HSE06, on rev-vdW-DF2's cells predicts that trigonal PdThS2 [P3m1, trigonal] has a HSE06 band gap change under 1% in-plane tensile strain of 13.7 meV.